Simulation summary

With r²SCAN+SOC, we obtain for La2Zn5Al3 (space group P-4m2) a density of states within about 0.4 eV of the Fermi level of 0.403 states/eV per atom.

Calculations on tetragonal CoCuIn2 (space group P4/mmm, No. 123) with r²SCAN+rVV10 yield a density of states within about 0.4 eV of the Fermi level of 0.383 states/eV per atom and a largest spin moment on one atom of 1.148 μB.

With DFT-PBEsol, we obtain for hexagonal Sc4AlN3 (space group P63/mmc, No. 194) a density of states within about 0.4 eV of the Fermi level of 0.283 states/eV per atom.

With DFT-PBEsol, we obtain for the point defect Cu_Fe (q = 0) in cubic CuMnFe4O8 (space group F-43m, No. 216) (28-atom cell) a density of states within about 0.4 eV of the Fermi level of 0.795 states/eV per atom, a spin polarisation near the Fermi level of -56.35 %, a net spin moment of the cell of 17.86 μB and a largest spin moment on one atom of 3.453 μB.

Calculations on tetragonal Zr4PtGa (space group P4/mcc, No. 124) with r²SCAN-L yield a density of states within about 0.4 eV of the Fermi level of 1.207 states/eV per atom.

With DFT-PBEsol, we obtain for V3WMo4 (space group P4/mmm) a density of states within about 0.4 eV of the Fermi level of 0.630 states/eV per atom.

Calculations on the point defect Ag_Mg in tetragonal Mg4CuGa (space group I422, No. 97) (1 in 16) with TM yield a density of states within about 0.4 eV of the Fermi level of 0.365 states/eV per atom.

With DFT-PBEsol, we obtain for the point defect V_Hf (q = 0) (next to 4 C and 2 N) in tetragonal HfZrCN (space group P4mm, No. 99) (48-atom cell) a density of states within about 0.4 eV of the Fermi level of 0.238 states/eV per atom.

With DFT-r2SCAN, we obtain for rhombohedral Co2Ni2Cu3 (space group R3m, No. 160) a density of states within about 0.4 eV of the Fermi level of 0.737 states/eV per atom, a spin polarisation near the Fermi level of -60.41 % and a largest spin moment on one atom of 1.875 μB.

Calculations on the point defect Al_Mg in tetragonal MgMoPt6 (space group P4/mmm, No. 123) (1 in 4) with r²SCAN+SOC yield a density of states within about 0.4 eV of the Fermi level of 0.656 states/eV per atom.

Calculations on TaNbAu (space group Ima2) with DFT (LDA) yield a density of states within about 0.4 eV of the Fermi level of 0.928 states/eV per atom.

With DFT-r2SCAN, we obtain for the point defect V_Ti (q = 0) (site 2 of 2) in rhombohedral Ti2AlN (space group R3m, No. 160) (28-atom cell) a density of states within about 0.4 eV of the Fermi level of 0.438 states/eV per atom.

Calculations on the point defect V_Mg (q = 0) in cubic MgRuCoGe (space group F-43m, No. 216) (32-atom cell) with DFT-PBEsol yield a density of states within about 0.4 eV of the Fermi level of 0.893 states/eV per atom.

With mBEEF, we obtain for Ba2RhAgN (space group P4/mmm) a density of states within about 0.4 eV of the Fermi level of 0.388 states/eV per atom.

Calculations on BaAgF6 (space group C2/m) with DFT-PBEsol yield a density of states within about 0.4 eV of the Fermi level of 0.458 states/eV per atom.

With optPBE-vdW, we obtain for the point defect Si_W (q = 0) (15-fold site) in monoclinic W9NiSi6 (space group C2, No. 5) (32-atom cell) a density of states within about 0.4 eV of the Fermi level of 0.503 states/eV per atom.